DFT results

formula  space group  case  functional  remark  result
monoclinic HfO2  P21/c  Mg on Hf's site, net spin 2 μB at charge +2 and 1 μB at charge +1  hybrid DFT (HSE06)  the same atoms are lower as another defect; the host also self-traps holes; from an extrapolated curve; such barriers missed their lab check, and real ones can be far lower  classical hole-capture energy barrier from the crossing of the configuration-coordinate curves, initial charge +1 0.18 eV; Marcus hole-capture barrier, q = +1 0.20 eV
InGaZnO4  P2/m  Cr on Ga's site, with its cations ordered, net spin 1 μB at charge +2 and 2 μB at charge +1  hybrid DFT (HSE06)  the carrier changes its orbital on the way; such barriers missed their lab check, and real ones can be far lower  E$_b$,n (classical, CC diagram, q = +2 before capture) 0.50 eV; E$_b$ (Marcus), electron capture, q = +2 0.55 eV; classical hole-capture energy barrier from the crossing of the configuration-coordinate curves, initial charge +1 0.09 eV; Marcus hole-capture barrier, q = +1 0.09 eV
Si (silicon)  -  tantalum at an interstitial site, net spin 1 μB at charge 0 and 0 μB at charge -1  DFT (r2SCAN)  from an extrapolated curve; such barriers missed their lab check, and real ones can be far lower  classical hole-capture energy barrier from the crossing of the configuration-coordinate curves, initial charge -1 1.83 eV
GaN (gallium nitride)  -  tungsten at an interstitial site, net spin 1 μB at charge +5 and 0 μB at charge +4  hybrid DFT (HSE06)  an unsure charge correction; from an extrapolated curve; such barriers missed their lab check, and real ones can be far lower  E$_b$,n (classical, CC diagram, q = +5 before capture) 2.37 eV
β-Si3N4  P63/m  interstitial Ti, net spin 2 μB at charge 0 and 1 μB at charge -1, in a metastable form at charge 0  DFT (r2SCAN)  one charge is never the lowest (negative U); such barriers missed their lab check, and real ones can be far lower  E$_b$,n (classical, CC diagram, q = 0 before capture) 1.12 eV; E$_b$ (Marcus), electron capture, q = 0 0.34 eV; Marcus hole-capture barrier, q = -1 1.22 eV
4H-silicon carbide  -  nitrogen at an interstitial site, net spin 1 μB at charge 0 and 0 μB at charge -1, in a metastable form at charge -1  DD-r2SCAN  from an extrapolated curve; such barriers missed their lab check, and real ones can be far lower  classical hole-capture energy barrier from the crossing of the configuration-coordinate curves, initial charge -1 0.91 eV
alpha-Al2O3  R-3c  Br on O's site, net spin 1 μB at charge +2 and 0 μB at charge +1, in a metastable form at charge +1  hybrid DFT (HSE06)  one charge is never the lowest (negative U); such barriers missed their lab check, and real ones can be far lower  classical hole-capture energy barrier from the crossing of the configuration-coordinate curves, initial charge +1 0.00 eV; Marcus hole-capture barrier, q = +1 0.01 eV
β-gallium oxide  C2/m  iron-for-gallium substitution, on the Ga site with 6 O neighbours at a mean 2.00 Å, net spin 5 μB at charge 0 and 4 μB at charge -1  DD-r2SCAN  this level is far from its measurements; such barriers missed their lab check, and real ones can be far lower  E$_b$,n (classical, CC diagram, q = 0 before capture) 0.00 eV; E$_b$ (Marcus), electron capture, q = 0 0.00 eV